Computed values

Q: What does PBE0-D3(BJ)/SMD//B3LYP-D4 give for the aqueous cleavage of the Ge-O bond of Ge(GeH3)(OH)2-OGeH3 (a cluster model of germanium's native oxide) by OH⁻ (3 further explicit waters, etchant at 1 mol/L, associative path) (remark: this method missed its lab check)?
A: The Gibbs free energy barrier at 25 °C (largest rise from the reactants or any preceding minimum) is 36.6 kJ/mol and the per-bond log10 TST rate (rate in s⁻¹) for 1 M etchant at T = 25 °C is 6.4.

Q: What does ωB97X-D3(BJ) give for the gas-phase protolysis Co(EtCp)2 + HI → Co(EtCp)I + EtCpH (EtCpH: 1-ethylcyclopentadiene)?
A: The length of the newly formed Co–I bond in the first product is 2.44 Å, the Mayer bond order of the new Co-I bond in the first product is 1.11, the Hirshfeld stockholder charge on the first product's cobalt atom is 0.26 e, the length of the newly formed H–C bond in the second product is 1.11 Å and the Mayer bond order of the second product's new hydrogen–carbon bond is 0.92.